Calculated properties

β-Si3N4(10-10) with 4.5 NH2 and 4.5 NH per nm², etch step (*N)2SiF2 + HF(g) → (*N)SiF3 + *NH (HF breaking the Si-N back bond, with a neighbouring group of the surface as the proton's relay; once the site has reacted with 1 HF), 1.32 nm² cell by HSE06-D3(BJ)//r2SCAN+rVV10 (remark: r2SCAN+rVV10 missed its lab check on barriers) => reaction barrier measured from the adsorbed initial state 1.53 eV, E(TS) − E(separated reactants) 0.66 eV, Ea (reverse) 1.68 eV
hydroxylated (101) surface of α-cristobalite SiO2, 4.9 OH nm⁻², all single silanols, reaction O-CrO2Cl* + H2O → O-CrO2(OH)* + HCl (co-reactant's ligand exchange; following O-H* + CrO2Cl2 → O-CrO2Cl* + HCl; the grafted Cr is bonded to one O of the surface), surface cell area 1.63 nm² by ωB97M-V//r2SCAN+rVV10 (remark: r2SCAN+rVV10 missed its lab check on barriers) => activation energy with respect to the adsorbed reactant 0.75 eV, apparent activation energy (TS relative to the separated reactants) 0.14 eV, reverse barrier from the adsorbed products 0.29 eV, overall barrier height, largest energy difference between any state and a later, higher one, counting desorption 0.79 eV
Ge(111), with one H on each top Ge atom, etch step (*Ge)GeBr3 + HF(g) + H2O(g) → *GeH + GeBr3F(g) + H2O(g) (HF breaking the last Ge-Ge back bond, with H2O as the proton's relay), 1.25 nm² cell by rev-vdW-DF2//r2SCAN+rVV10 (remark: r2SCAN+rVV10 missed its lab check on barriers; a lower path may exist) => reaction barrier measured from the adsorbed initial state 2.45 eV, E(TS) − E(separated reactants) 1.62 eV, reverse barrier from the adsorbed products 1.47 eV
hydroxylated monoclinic HfO2(001), with 7.6 bridging OH per nm², reaction O-H* + O-Sn(NMe2)3* → (O)2Sn(NMe2)2* + HNMe2 (later ligand exchange; following O-H* + Sn(NMe2)4 → O-Sn(NMe2)3* + HNMe2; the grafted Sn is bonded to two O and one OH of the surface), 1.06 nm² cell by r2SCAN+rVV10 (remark: this method missed its lab check on barriers) => energy barrier 0.41 eV, reverse barrier from the adsorbed products 1.12 eV, largest energy rise from any state to any later state along the reaction coordinate, including product desorption 1.23 eV
(100) silicon with a 2×1 dimer reconstruction and every dimer atom singly H-terminated, etch step (*Si)2(*SiH)SiI + HI(g) → (*Si)(*SiH)SiI2 + *SiH (HI breaking the Si-Si back bond), 1.18 nm² supercell by HSE06-D3(BJ)//r2SCAN+rVV10 (remark: r2SCAN+rVV10 missed its lab check on barriers; a lower path may exist) => reaction barrier measured from the adsorbed initial state 1.57 eV, E(TS) − E(separated reactants) 1.29 eV, Ea (reverse) 0.34 eV, overall Ea (max. rise from any state to a later state) 1.57 eV
bare Si0.5Ge0.5(100), with buckled dimers (p(2×2)), etch step (*Ge)(*Si)(*SiI)GeI → (*Ge)(*Si)GeI2 + *Si (I moving from its neighbour; once the site has reacted with 1 I2), 1.22 nm² cell by rev-vdW-DF2//r2SCAN+rVV10 (remark: r2SCAN+rVV10 missed its lab check on barriers; a higher saddle may lie on the way; one random arrangement of the alloy; other bonds change too; the saddle covers only a later part of the step) => activation energy Ea 0.34 eV
otherwise clean In0.5Ga0.5As(110) surface, reaction H* + H* → H2(g) (recombinative desorption) at two bonded surface atoms (Ga-H and As-H), surface cell area 1.46 nm² by ωB97M-V//r2SCAN+rVV10 (remark: r2SCAN+rVV10 missed its lab check on barriers; a higher saddle may lie on the way; one random arrangement of the alloy) => energy barrier 1.58 eV, reverse barrier from the adsorbed products 1.55 eV
clean m-ZrO2 (001) surface, etch step *Zr + *OH + HCl(g) → *Zr-Cl + H2O(g) (HCl turning OH into H2O; once the site has reacted with 1 HCl), 1.07 nm² supercell by r2SCAN+rVV10 (remark: not checked against measurements; a lower path may exist; the reference surface relaxed to a lower form; the surface is metastable, as it has a lower form) => reaction barrier measured from the adsorbed initial state 0.39 eV, E(TS) − E(separated reactants) -0.24 eV, Ea,rev (from an intermediate) 0.41 eV
bare InAs(110), reaction MeOH → OMe* + H* (dissociative adsorption), 1.57 nm² cell by r2SCAN+rVV10 (remark: this method missed its lab check on barriers) => activation energy with respect to the adsorbed reactant 1.56 eV, apparent activation energy (TS relative to the separated reactants) 0.64 eV, energy barrier of the reverse step 0.46 eV
H-covered (110) surface of diamond, reaction SiH3(g) + H* → SiH4(g) (abstraction by a radical) at a surface C atom, surface cell area 1.07 nm² by RPBE//r2SCAN+rVV10 (remark: r2SCAN+rVV10 missed its lab check on barriers) => activation energy with respect to the adsorbed reactant 0.55 eV, apparent activation energy (TS relative to the separated reactants) 0.66 eV, reverse barrier from the adsorbed products 0.41 eV, overall barrier height, largest energy difference between any state and a later, higher one, counting desorption 0.66 eV